Calculated properties

| formula | case | theory | remark | isotropic hyperfine coupling a_iso(¹H) [MHz] | principal hyperfine parameter A_ii of ¹H (smallest in magnitude) [MHz] | ¹H A-tensor principal value (middle by absolute value) [MHz] | ¹H hyperfine coupling tensor principal component (largest in magnitude) [MHz] |
|---|---|---|---|---|---|---|---|
| amorphous In-Zn-O with In:Zn = 1:2 | H atom (neighbours Zn at 1.75 Å (which has 5 O), Zn at 1.77 Å (4 O); nearest O at 2.44 and 2.54 Å) at an O vacancy with one H 2.0 Å away (charge 0; as H on metal; the missing O was bonded to 2 In and 2 Zn; the metals nearest to the vacant site are Zn at 1.9 Å, In at 2.0 Å, In at 2.2 Å, Zn at 3.0 Å and Zn at 3.3 Å) | HSE06 on r²SCAN geometries | not checked against measurements; a learned potential made the glass; it may ionize in a larger cell; this form is never the stable one in HSE06 | 101 | 98.0 | 99.0 | 105 |